Simulation summary

When TiPmSbO₆ [No. 163] is calculated with DFT (r2SCAN), the hole eff. mass (ab plane) is 8.0 m₀ and the hole effective mass along c is 3.5 m₀.

We ran r2SCAN+rVV10 on AgCeCl₆ [No. 12] and found that its hole effective mass along b is 1.6 m₀ and its a-axis hole mass mh,a is 7.3 m₀.

When NaLi3CoTeO6 [C2] is calculated with r2SCAN+U, the hole effective mass along b is 2.2 m₀, the mh* (5° from a) is 3.6 m₀ and the mh at 5° to the (001) plane normal is 15 m₀.

We ran r2SCAN+rVV10 on C₆H₂KN₃O₇ [No. 11] and found that its mh* (3° from a) is 1.2 m₀, its hole effective mass along b is 10 m₀ and its mh at 3° to the (001) plane normal is 18 m₀.